First-principles data

rhombohedral In2CdSiO6 (R3), +4.5% uniaxial strain along [0001], other dimensions held; PET-OMAD-S (machine-learned potential); energy relative to the unstrained cell: 16.88 meV/atom; uniaxial stress, positive in tension: 10.32 GPa